Computed values

1. ordered CdS0.5Se0.5 (P3m1), +0.5% [11-20] uniaxial strain: PET-MAD-S 1.6 (machine-learned potential) elastic strain energy 0.077 meV atom⁻¹, longitudinal stress in uniaxial tension (+) or compression (−) 0.211 GPa
2. LaBi5Al2O12 (Cm): r2SCAN meta-GGA average electron effective mass 0.61 m_0
3. SnSeTe, isolated sheet, in the MoSeTe lattice: DFT (PBE) (remark: doubtful) density of states within about 0.2 eV of the Fermi energy 0.516 states/eV per atom
4. Pd2Ba (Fd-3m), in the CaPd2 lattice: DFT (PBEsol) average nearest-neighbor distance ⟨dNN⟩ 2.844 Å, mean Ba-site bond distance (CN = 16) 3.189 Å
5. ordered Hf0.75Ti0.25S2 (P2/m): DFT-LDA (remark: doubtful: the gap is so narrow that the bands may be inverted) average electron effective mass 0.60 m_0
6. TaHf (Cmmm): DFT (PBE) density of states within about 0.2 eV of the Fermi energy 1.596 states/eV per atom, mean magnitude of the group velocity on the Fermi surface 4.254 10⁵ m/s
7. antiperovskite InSc3N (Pm-3m): TPSS density of states within about 0.2 eV of the Fermi energy 0.469 states/eV per atom
8. TiVO4 (I-4m2), +2.4% uniaxial strain along [001]: DFT (PBE) average volume per atom 11.4 Å³ per atom
9. GaAl5As4Sb2 (P1), (100) biaxial strain, ε = +2%: DFT-LDA average electron effective mass 0.06 m_0
10. ordered Mg0.5Zn0.5O (P3m1): rigid-ion Morse (force field) average volume per atom 11.8 Å³ per atom
11. KVTe2 (R3m): DFT (PBE) net magnetization 0.50 Bohr magnetons per atom
12. BeLiSb (P6_3/mmc): PBEsol+D3 harmonic mean of the directional hole effective masses 0.311 m_0